r²SCAN predicts that Sc<sub>2</sub>Pd<sub>3</sub>Au<sub>4</sub> (C2/m) has a plasma frequency of 4.19 eV, a rms Fermi velocity of 4.91 ×10⁵ m/s, a resistivity times mean free path of 14.8 ×10⁻¹⁶ Ω m², a lowest plasma frequency of 3.96 eV, a highest plasma frequency of 4.35 eV and a resistivity times mean free path along best axis of 13.1 ×10⁻¹⁶ Ω m².
r²SCAN predicts that Ta2MnAl3 (P63/mmc) has a plasma frequency of 2.23 eV, a rms Fermi velocity of 2.52 ×10⁵ m/s, a resistivity times mean free path of 26.8 ×10⁻¹⁶ Ω m², a lowest plasma frequency of 2.04 eV, a highest plasma frequency of 2.57 eV and a resistivity times mean free path along best axis of 20.9 ×10⁻¹⁶ Ω m².
r²SCAN gives YIrSi (P4/nmm) a plasma frequency of 3.08 eV, a rms Fermi velocity of 4.31 ×10⁵ m/s, a resistivity times mean free path of 23.4 ×10⁻¹⁶ Ω m², a lowest plasma frequency of 2.88 eV, a highest plasma frequency of 3.17 eV and a resistivity times mean free path along best axis of 21.4 ×10⁻¹⁶ Ω m².
r²SCAN gives Y<sub>2</sub>Ni<sub>4</sub>PdAs<sub>3</sub> (P-4m2) a plasma frequency of 3.44 eV, a rms Fermi velocity of 3.68 ×10⁵ m/s, a resistivity times mean free path of 16.3 ×10⁻¹⁶ Ω m², a lowest plasma frequency of 2.07 eV, a highest plasma frequency of 3.95 eV and a resistivity times mean free path along best axis of 12.5 ×10⁻¹⁶ Ω m².
r²SCAN gives Sr<sub>6</sub>In<sub>2</sub>Ga (Fmmm) a plasma frequency of 3.70 eV, a rms Fermi velocity of 5.29 ×10⁵ m/s, a resistivity times mean free path of 20.6 ×10⁻¹⁶ Ω m², a lowest plasma frequency of 3.61 eV, a highest plasma frequency of 3.78 eV and a resistivity times mean free path along best axis of 17.8 ×10⁻¹⁶ Ω m².
r²SCAN gives BaAg<sub>2</sub>GaSn (P4/nmm) a plasma frequency of 4.39 eV, a rms Fermi velocity of 5.74 ×10⁵ m/s, a resistivity times mean free path of 18.1 ×10⁻¹⁶ Ω m², a lowest plasma frequency of 1.60 eV, a highest plasma frequency of 5.25 eV and a resistivity times mean free path along best axis of 12.9 ×10⁻¹⁶ Ω m².
r²SCAN+rVV10 predicts that Ag<sub>2</sub>SbCl<sub>8</sub> (C2/m) has a plasma frequency of 1.44 eV, a rms Fermi velocity of 3.77 ×10⁵ m/s, a resistivity times mean free path of 89.6 ×10⁻¹⁶ Ω m², a lowest plasma frequency of 0.08 eV, a highest plasma frequency of 2.48 eV and a resistivity times mean free path along best axis of 30.1 ×10⁻¹⁶ Ω m².
r²SCAN+rVV10 gives EuBi<sub>2</sub> (Cmcm) a plasma frequency of 4.17 eV, a rms Fermi velocity of 6.82 ×10⁵ m/s, a resistivity times mean free path of 22.2 ×10⁻¹⁶ Ω m², a lowest plasma frequency of 1.36 eV, a highest plasma frequency of 5.18 eV and a resistivity times mean free path along best axis of 13.7 ×10⁻¹⁶ Ω m².
r²SCAN predicts that SrAg<sub>2</sub>In<sub>2</sub> (I4/mmm) has a plasma frequency of 5.10 eV, a rms Fermi velocity of 7.84 ×10⁵ m/s, a resistivity times mean free path of 16.1 ×10⁻¹⁶ Ω m², a lowest plasma frequency of 4.92 eV, a highest plasma frequency of 5.46 eV and a resistivity times mean free path along best axis of 16.0 ×10⁻¹⁶ Ω m².
r²SCAN predicts that RuIrZn6 (Pmm2) has a plasma frequency of 3.73 eV, a rms Fermi velocity of 4.99 ×10⁵ m/s, a resistivity times mean free path of 18.8 ×10⁻¹⁶ Ω m², a lowest plasma frequency of 2.99 eV, a highest plasma frequency of 4.39 eV and a resistivity times mean free path along best axis of 15.1 ×10⁻¹⁶ Ω m².
r²SCAN predicts that Ca<sub>2</sub>Au<sub>3</sub>InGe<sub>4</sub> (P-4m2) has a plasma frequency of 4.20 eV, a rms Fermi velocity of 7.69 ×10⁵ m/s, a resistivity times mean free path of 22.6 ×10⁻¹⁶ Ω m², a lowest plasma frequency of 2.89 eV, a highest plasma frequency of 4.72 eV and a resistivity times mean free path along best axis of 18.6 ×10⁻¹⁶ Ω m².
r²SCAN predicts that Sc3NiZn (Cmcm) has a plasma frequency of 2.62 eV, a rms Fermi velocity of 2.65 ×10⁵ m/s, a resistivity times mean free path of 20.5 ×10⁻¹⁶ Ω m², a lowest plasma frequency of 1.57 eV, a highest plasma frequency of 3.09 eV and a resistivity times mean free path along best axis of 15.3 ×10⁻¹⁶ Ω m².